crystal, space group, method, remark, formation energy [eV/atom], measured
WMoSiN, Pmm2, SevenNet-0 (machine-learned potential), -, -0.28, -
ordered Mg₀.₂₅Zn₀.₇₅O, I4̄2m, PBEsol, -, -1.79, -
Ta₂CrB₂, P4/mbm, PBE, -, -0.71, -
ZrSn₃Se₈, R3̄m, PET-OMat-S (machine-learned potential), -, -0.55, -
Ge4SSe3, P4/mmm, PBEsol, -, -0.24, -
ordered In₀.₂Ga₀.₈N, I4̄m2, revPBE+D3(BJ), -, -0.37, -
Co₂Cd₂N, Cmmm, PBEsol, not the ground state, 0.23, -
Al₃AsSb₂, P3m1, PW91, doubtful: it includes the strain energy of another functional's geometry, -0.29, -
TaSbO₅, Amm2, SCAN, -, -2.24, -
VCoNiSi₃, R3m, PBEsol, -, -0.52, -
InGaO₃, R3c, PBE, doubtful: it includes the strain energy of another functional's geometry, -1.59, -
Ga₂AlP₃, Cm, PET-OMat-S+D3(BJ) (machine-learned potential), -, -0.46, -
SnO2, Fd-3m, PBEsol, doubtful: it includes the strain energy of another functional's geometry, -1.00, SnO2 (P42/mnm): formation enthalpy = -579 kJ/mol (298 K)
WTaGe2Si2, P4/mmm, MACE-MPA-0 (machine-learned potential), -, -0.17, -
GaB₂N₂P, P3m1, MS2, doubtful: it includes the strain energy of another functional's geometry, -0.27, -
Lu₃In₂P₅, C2/m, SevenNet-l3i5 (machine-learned potential), -, -0.90, -
SnC₃O₈, C2, PBEsol, -, -1.10, -
PbZnAsI, Pmm2, PBEsol, -, -0.14, -
Fe3Pd, P-3m1, PBEsol, -, 0.18, -
SnSi₅Ge₆, Cm, vdW-DF-cx, doubtful: it includes the strain energy of another functional's geometry, 0.05, -
CsAu2Cl3, Cmcm, PET-OMat-S (machine-learned potential), -, -0.84, -
cubic germanium(II) telluride, Fm3̄m, optB88-vdW, -, -0.12, GeTe (R3m): formation enthalpy = -7.8 kcal/mol (298 K)
SnHgSTe, R3m, LDA, -, -0.14, -
Co₃Cu, P6̄m2, PBEsol, doubtful: it includes the strain energy of another functional's geometry, 0.08, -